formula	space group	case	method	remark	specific surface energy [J m-2]
TlSb	C2/m	(100) surface	r²SCAN	-	0.13
Au6Cd8Al	R-3, rhombohedral	(10-11) surface plane	r²SCAN	perhaps lowered by a distortion	0.83
Y4HgTe3	Cmmm, orthorhombic	(201) surface plane	r²SCAN+rVV10	-	0.72
IrIn	Pm-3m, cubic	(110) surface plane	r²SCAN	-	1.07
TiMoB2	Amm2, orthorhombic	(013) surface plane	r²SCAN	-	3.61
SrZrO3	Pnma, orthorhombic	(101) surface plane	r²SCAN+rVV10	-	1.44
Ba4Ta2O9	P-6, hexagonal	(11-20) surface plane	r²SCAN	-	0.77
Ta5Ga3	I4/mcm, tetragonal	(001) surface plane	r²SCAN	-	2.38
moncheite (PtTe2)	-	(0001) surface plane	r²SCAN+rVV10	-	0.27
CdSnAsP	Cc	(010) surface, another cut	r²SCAN	-	0.63
Sc2Hf3Ge4	Pnma, orthorhombic	(100) surface plane	r²SCAN	-	1.62
Cu2ZnGeTeS3	Cm, monoclinic	(010) surface plane	r²SCAN+rVV10	-	0.67
ScP3O9	Cc, monoclinic	(130) surface plane	r²SCAN	may be polar	1.23
Ag2Cu2O3	I4_1/amd, tetragonal	(213) surface plane	r²SCAN	may be polar	0.99
CsHg3Bi	I4mm, tetragonal	(110) surface plane	r²SCAN+rVV10	perhaps lowered by a distortion	0.38
Sc5Ga2Sb	I4/mcm, tetragonal	(001) surface plane	r²SCAN+rVV10	-	1.17
CdGaSbS	Pmn21	(120) surface	r²SCAN	-	0.43
Co13Ir2	P-1	(1-21) surface	r²SCAN	-	2.28
Pd2InAl	Fm-3m	(100) surface	r²SCAN	-	1.40
Ca2La2In2N	I4_1/amd, tetragonal	(001) surface plane	r²SCAN	-	0.58
NiGeO3	R3c, rhombohedral	(01-15) surface plane	r²SCAN+U	-	1.50
Mg2Ni2Ga	C2/c, monoclinic	(11-1) surface plane, spin-restricted	r²SCAN	-	1.32
ScInO3	R-3, rhombohedral	(0001) surface plane	r²SCAN	-	1.37
MgCdTe2	R3m	(10-14) surface	r²SCAN	-	0.44
HfZrFe4	F-43m	(210) surface	r²SCAN	-	2.62
CaCu10Zn2	Fmmm	(100) surface	r²SCAN	-	1.40
Pb6Se5	C2/m	(021) surface	r²SCAN+rVV10	-	0.40
HoGaO3	Pnma, orthorhombic	(121) surface plane	r²SCAN+rVV10	-	1.75
ZrGe2O6	P-31m, trigonal	(10-12) surface plane	r²SCAN+rVV10	-	1.63
Li2SiOS2	Cmc2_1, orthorhombic	(510) surface plane	r²SCAN+rVV10	perhaps lowered by a distortion	0.37
chalcopyrite CdGeP2	I-42d, tetragonal	(001) surface plane	r²SCAN+rVV10	-	0.97
Ca2MnSnO6	P2_1/c, monoclinic	(111) surface plane	r²SCAN+U	-	1.40